DFT results

According to HSE06 hybrid DFT, orthorhombic BeCd<sub>3</sub>SeTe<sub>3</sub> [Amm2, no. 38] has a volume of 30.2 Å³ per atom.

At the DFT-LDA level, SiH4 [I-43m] (-2.4% biaxial strain in the (111) plane, other dimensions held) (remark: doubtful) shows a mean electron effective mass of 0.68 electron masses.

At the PET-MAD-S 1.6+D3(BJ) (machine-learned potential) level, tetragonal AgSbF<sub>4</sub> [P4/mmm, no. 123] shows a lowest optical phonon at the zone centre (negative if imaginary) of -172.1 cm⁻¹.

At the HSE06 hybrid DFT level, orthorhombic Si<sub>3</sub>GeC<sub>4</sub> [Amm2, no. 38] shows a computed band gap of 2.86 eV.

According to r2SCAN+rVV10, trigonal CaAg<sub>2</sub>C<sub>2</sub>O<sub>6</sub> [P-3, no. 147] has a formation energy of -1.55 eV per atom.

According to DFT (PBEsol), trigonal intermetallic HfZr<sub>3</sub>Ti<sub>3</sub>Ga [P3m1, no. 156] has a formation energy of -0.07 eV per atom.

At the DFT (PBEsol) level, tetragonal In<sub>2</sub>Al<sub>3</sub>As<sub>4</sub>P [I-4m2, no. 119] shows a computed band gap of 0.92 eV.

According to PET-OMat-S (machine-learned potential), monoclinic intermetallic Ba<sub>5</sub>Mg [C2/m, no. 12] has a volume of 56.7 Å³ per atom.